Calculated properties

Q: What does r²SCAN give for a (0001)-oriented Ir3LuB2 surface in P6/mmm (outermost layer 3 Ir, subsurface LuB2)?
A: The vacuum work function is 5.3 eV.